Simulation summary

We ran phonons at Γ and the response to a field (r2SCAN) on RhSbTe in P2_13 (temperature: 600, bands: hse06, carriers: electrons, doping: 19) and found that its static permittivity, as AMSET was given it is 29.5 and its polar phonon's effective energy is 25 meV.
When rock-salt PbTe in Fm-3m (temperature: 300, bands: hse06, carriers: holes, doping: 19) is calculated with phonons at Γ and the response to a field (r2SCAN+rVV10), the static permittivity, as AMSET was given it is 275.4 and the polar phonon's effective energy is 15 meV.
We ran phonons at Γ and the response to a field (r2SCAN+rVV10) on MgHgSn2P4 in I-4 and found that its static permittivity, as AMSET was given it is 13.8 and its polar phonon's effective energy is 29 meV.
When Sn2NaCsSb2 in R3m is calculated with phonons at Γ and the response to a field (r2SCAN+rVV10), the static permittivity, as AMSET was given it is 13.4 and the polar phonon's effective energy is 13 meV.